First-principles data

formula & system & functional & remark & change in electron barrier height, ΔΦB,n (positive = higher EWF) [eV] \\
\hline
O_N in the TaN(001)/m-HfO2(001)/TaN(001) stack & 4.3 Å into the electrode, measured from interface 1, bonded to 6×Ta, 7.5×10¹³/cm² & LAK & one site in one model; includes a wider rearrangement of the stack; only its sign was checked against measurements & -0.02 \\